Simulation summary

| Crystal | Symmetry | Case | measured | Functional | Remark | Result |
|---|---|---|---|---|---|---|
| Cu6Ir3Pt | No. 187 | +1.2% biaxial strain in the (0001) plane | - | PW91 | - | near-Fermi-level density of states (DOS, window half-width ≈ 0.2 eV) 0.958 states/eV per atom |
| tantalum(IV) carbide (TaC) | No. 194 | started as NiAs type | TaC (B1, Fm-3m): shear modulus 220 GPa (300 K); TaC (Fm-3m): Young's modulus 560 GPa | PBEsol | - | near-Fermi-level density of states (DOS, window half-width ≈ 0.2 eV) 0.418 states/eV per atom; mean Fermi speed 4.723 10⁵ m/s; G_Hill 184.7 GPa; modulus of elasticity (Hill average) 463.5 GPa; ΔE relative to the B1 phase 374.2 meV per atom |
| Mo6PtAl | No. 200 | +0.75% uniaxial strain along [111] | - | PBEsol | - | near-Fermi-level density of states (DOS, window half-width ≈ 0.2 eV) 0.525 states/eV per atom; energy relative to the unstrained structure 0.642 meV per atom; uniaxial stress (+ tensile, − compressive) 1.966 GPa |
| Ru2IrNi | No. 25 | +0.5% uniaxial strain along [100] | - | PBE | - | near-Fermi-level density of states (DOS, window half-width ≈ 0.2 eV) 1.269 states/eV per atom; mean Fermi speed 2.969 10⁵ m/s; energy relative to the unstrained structure 0.276 meV per atom; uniaxial stress (+ tensile, − compressive) 1.695 GPa |
| YMnAl | No. 129 | - | - | LDA | - | near-Fermi-level density of states (DOS, window half-width ≈ 0.2 eV) 0.881 states/eV per atom; DOS spin polarization near EF -24.70 %; highest spin moment of any atom 2.721 μ_B |
| PtCu | No. 221 | at 12 GPa | - | LAK | - | near-Fermi-level density of states (DOS, window half-width ≈ 0.2 eV) 0.926 states/eV per atom; mean Fermi speed 3.414 10⁵ m/s |
| Hg3STe2 | No. 156 | on the lattice of Cd3STe2 | - | r²SCAN | - | near-Fermi-level density of states (DOS, window half-width ≈ 0.2 eV) 0.046 states/eV per atom |
| TaRu3 | No. 221 | - | - | LDA | - | near-Fermi-level density of states (DOS, window half-width ≈ 0.2 eV) 1.058 states/eV per atom; mean Fermi speed 5.058 10⁵ m/s |
| Cd4Se3S | Pm-3m | +1% biaxial strain in the (001) plane | - | WC | doubtful | near-Fermi-level density of states (DOS, window half-width ≈ 0.2 eV) 0.156 states/eV per atom |
| Li2PbIn | No. 225 | - | - | r²SCAN | - | near-Fermi-level density of states (DOS, window half-width ≈ 0.2 eV) 0.293 states/eV per atom; mean Fermi speed 12.43 10⁵ m/s |
| V3B4 | Immm | - | - | PW91 | - | near-Fermi-level density of states (DOS, window half-width ≈ 0.2 eV) 0.415 states/eV per atom |
| MoRu2Al | No. 225 | - | - | r2SCAN+rVV10 | - | near-Fermi-level density of states (DOS, window half-width ≈ 0.2 eV) 0.893 states/eV per atom; mean Fermi speed 2.567 10⁵ m/s; G_Hill 101.3 GPa; modulus of elasticity (Hill average) 270.0 GPa; C11 366.6 GPa; C12 218.3 GPa |